DFT results

Crystal	Symmetry	System	Functional	Calculated absorption onset offset E_onset − E_g [eV]	589 nm refractive index	Double refraction for 589 nm light
Cs₂Mg₃Te₄	Ibam, no. 72	gap: G0W0, wavelength: 589, thickness: 500	an independent-particle absorption spectrum (r2SCAN+rVV10, shifted to G0W0's gap)	0.38	2.15	0.002
Cs₅GeO₃(NH)(NH₂)	P1, no. 1	gap: HSE06, wavelength: 589, thickness: 500	an independent-particle absorption spectrum (r2SCAN, shifted to HSE06's gap)	0.75	1.82	0.048
NbVO₅	Pnma, no. 62	gap: HSE06, wavelength: 589, thickness: 500	an independent-particle absorption spectrum (r2SCAN, shifted to HSE06's gap)	0.40	2.23	0.025
ZrIBr	P31m, no. 157	gap: HSE06, wavelength: 589, thickness: 500	an independent-particle absorption spectrum (r2SCAN, shifted to HSE06's gap)	0.14	3.35	1.740
BeB₂O₄	Pc, no. 7	gap: HSE06, wavelength: 589, thickness: 500	an independent-particle absorption spectrum (r2SCAN, shifted to HSE06's gap)	0.44	1.68	0.005
Cu10W8O29	C2/m	gap: HSE06, wavelength: 589, thickness: 500	an independent-particle absorption spectrum (r2SCAN, shifted to HSE06's gap)	0.41	2.53	0.087
MoAsO₄	Pna2₁, no. 33	gap: HSE06, wavelength: 589, thickness: 500	an independent-particle absorption spectrum (r2SCAN+U, shifted to HSE06's gap)	0.21	2.97	0.965
SnNbO₃F	P2₁/c, no. 14	gap: HSE06, wavelength: 589, thickness: 500	an independent-particle absorption spectrum (r2SCAN, shifted to HSE06's gap)	0.19	2.33	0.176
SrBiCdFeO₆	P2₁, no. 4	gap: HSE06, wavelength: 589, thickness: 500	an independent-particle absorption spectrum (r2SCAN+U, shifted to HSE06's gap)	0.57	2.58	0.106
Na₈CeZr₃O₁₂	C2, no. 5	gap: HSE06, wavelength: 589, thickness: 500	an independent-particle absorption spectrum (r2SCAN, shifted to HSE06's gap)	0.33	1.83	0.090
γ-InSe	R3m, no. 160	gap: G0W0, wavelength: 589, thickness: 500	an independent-particle absorption spectrum (r2SCAN+rVV10, shifted to G0W0's gap)	0.06	2.90	0.147
ordered Ga₀.₇₅Al₀.₂₅N	Pmn2₁, no. 31	gap: G0W0, wavelength: 589, thickness: 500	an independent-particle absorption spectrum (r2SCAN, shifted to G0W0's gap)	0.01	2.17	0.027